First-principles data

1. Co6Al5Ga3 [Pm]: HISS computed energy band gap 0.00 eV
2. ScPdAu4 [C2/m], (010) face, film thickness 8.6 Å: HSE12s computed energy band gap 0.00 eV